When a Pt atom occupying an In site (PtIn) in amorphous indium-gallium-zinc-oxygen (14.3 at.% In, 14.3 at.% Ga, 14.3 at.% Zn and 57.1 at.% O) (mean of the individual site values) is calculated with DFT-HSE06 (remark: this method failed its lab check; a learned potential made the glass), the donor level (+1/0) above E<sub>v</sub> is 1.89 eV, the donor level (+1/0) below E<sub>c</sub> is 0.80 eV, the acceptor level (0/-1) above E<sub>v</sub> is 2.39 eV, the acceptor level (0/-1) below E<sub>c</sub> is 0.30 eV, the triple acceptor level (-2/-3) above E<sub>v</sub> is 2.86 eV and the triple acceptor level (-2/-3) below E<sub>c</sub> is -0.13 eV.
When amorphous Si54Al28P18 oxide is calculated with r²SCAN+rVV10 (remark: a learned potential made the glass), the mass density is 2.287 g/cc, the modulus of elasticity is 66.107 GPa, the average cation CN is 4.029, the average bond length is 1.644 Å and the energy of formation from the elements is -2.887 eV per atom.